Simulation summary

| compound | symmetry | functional | result |
|---|---|---|---|
| triclinic C11H10Cu2I2N2S | No. 2 | r²SCAN+rVV10 | atomic volume 12.5 Å^3/atom |
| tetragonal KNaMoO2F4 | No. 129 | r2SCAN | energy above the convex hull 158 meV/atom; energy of cohesion 4.46 eV atom⁻¹; density 3.00 g/cc |
| orthorhombic KHg2InSe4 | No. 23 | r²SCAN+rVV10 shifted to the HSE06 gap | a-axis refractive index at 589 nm 3.04; b-axis refractive index at 589 nm 2.83; refractive index along the c axis at 589 nm 2.38 |
| orthorhombic Ca2CuAg | No. 38 | r2SCAN | stiffness coefficient c11 63.6 GPa; stiffness coefficient c12 32.6 GPa; stiffness coefficient c13 31.2 GPa; stiffness coefficient c22 50.6 GPa; stiffness coefficient c23 28.4 GPa; stiffness coefficient c33 58.3 GPa |